DFT results

At the HSE06-D3//r2SCAN+rVV10 level, NH3 adsorbed on hydroxylated MgO(111), with 13.1 bridging OH per nm² (molecular adsorbate, areal density 1.09 nm⁻²) (remark: not checked against measurements) shows a binding energy to the surface (negative if bound) of -0.29 eV.